Calculated properties

Within r2SCAN, AuCd<sub>2</sub>GaS<sub>4</sub> [I-42m] is found to have a harmonic average of the effective mass of holes over crystal directions of 0.407 mₑ.